Within r2SCAN+rVV10, triclinic Sn₁₅CoTe₁₆(011̄) in P1, no. 1 is found to have a surface energy per unit area of 0.4 J m⁻².

Within PBEsol, hexagonal AlTlSc₄(112̄4) in P6̄m2, no. 187 is found to have a surface energy per unit area of 1.4 J m⁻².

monoclinic GaCsH₃(11̄0) in C2/m, no. 12 was studied in r2SCAN, where its surface energy per unit area equals 0.1 J m⁻².

Within r2SCAN, cubic IrMgLi₂(111) in P4̄3m, no. 215 is found to have a surface energy per unit area of 1.0 J m⁻².

Within r2SCAN+rVV10, monoclinic InZnGeAs₃(100) in Cm, no. 8 is found to have a surface energy per unit area of 0.8 J m⁻².

The (114) surface of CaSeO4 in I41/a was studied in r2SCAN, where its surface energy per unit area equals 0.6 J m⁻².

Within r2SCAN, the (11-21) surface of LaCo4B in P6/mmm is found to have a surface energy per unit area of 1.8 J m⁻².

tetragonal Al₄Mo₂Sc(101) in I4/mmm, no. 139 was studied in r2SCAN, where its surface energy per unit area equals 1.9 J m⁻².

β-NaFeO2-type magnesium tin nitride(010) was studied in r2SCAN, where its surface energy per unit area equals 1.8 J m⁻².

Within r2SCAN, the (112) surface of CaCuSn3 in I4mm is found to have a surface energy per unit area of 0.4 J m⁻².

tetragonal ordered W₀.₄Mo₀.₆(114) in I4/mmm, no. 139 was studied in r2SCAN, where its surface energy per unit area equals 3.5 J m⁻².

Within r2SCAN, the (10-1) surface of Ti5TaC5 in Cm is found to have a surface energy per unit area of 2.1 J m⁻².

A (0001) slab of rhombohedral Sr₃(BO₃)₂ (strontium orthoborate) in R3̄c, no. 167 was studied in r2SCAN+rVV10, where its surface energy per unit area equals 0.7 J m⁻².

The (113) surface of Fe6AlGe in P4/mmm was studied in r2SCAN, where its surface energy per unit area equals 2.1 J m⁻².

Within r2SCAN, tetragonal Zr₂BiO₂(103) in I4/mmm, no. 139 is found to have a surface energy per unit area of 0.9 J m⁻².

The (310) surface of A15 Ta3Au in Pm-3n was studied in r2SCAN+rVV10, where its surface energy per unit area equals 2.9 J m⁻².

triclinic Nb₈AgLi₃O₂₂(011̄) in P1, no. 1 was studied in r2SCAN, where its surface energy per unit area equals 0.8 J m⁻².

Within r2SCAN, the (210) surface of Au7Sb in Fm-3m is found to have a surface energy per unit area of 0.6 J m⁻².

monoclinic AgSi₁₅B₈P₈(221) in C2, no. 5 was studied in r2SCAN, where its surface energy per unit area equals 1.6 J m⁻².

cubic aluminum antimonide(110) was studied in r2SCAN+rVV10, where its surface energy per unit area equals 0.8 J m⁻².

Within r2SCAN+rVV10, a (114) slab of tetragonal BiCuOS (bismuth copper oxysulfide) in P4/nmm, no. 129 is found to have a surface energy per unit area of 0.8 J m⁻².

Within r2SCAN, the (120) surface of Mg3HgO4 in Pmn21 is found to have a surface energy per unit area of 1.1 J m⁻².

Within r2SCAN, the (11-20) surface of Mg5Pd2 in P63/mmc is found to have a surface energy per unit area of 1.0 J m⁻².

Within RPBE, the (2-1-12) surface of Pd7Ag2 in P-31m is found to have a surface energy per unit area of 1.1 J m⁻².

Within r2SCAN, hexagonal Ir₃Ru₃Ce₂B₄(112̄1) in P6/mmm, no. 191 is found to have a surface energy per unit area of 2.4 J m⁻².

tetragonal Pd₅Fe₄(110) in I4/mmm, no. 139 was studied in r2SCAN, where its surface energy per unit area equals 1.8 J m⁻².

trigonal Nb₂HfC₃(101̄2) in P3̄m1, no. 164 was studied in r2SCAN+rVV10, where its surface energy per unit area equals 2.0 J m⁻².

The (112) surface of Fe5SiB2 in I4/mcm was studied in r2SCAN, where its surface energy per unit area equals 2.4 J m⁻².

Within r2SCAN+rVV10, monoclinic Ga₂GeI₈(100) in C2/m, no. 12 is found to have a surface energy per unit area of 0.1 J m⁻².

orthorhombic TiHf₂O₆(010) in Pbcn, no. 60 was studied in r2SCAN, where its surface energy per unit area equals 1.3 J m⁻².

tetragonal Pd₆ZrLa(111) in P4/mmm, no. 123 was studied in r2SCAN, where its surface energy per unit area equals 1.6 J m⁻².

Within r2SCAN, the (10-12) surface of Nd3P2Te in P-3m1 is found to have a surface energy per unit area of 0.7 J m⁻².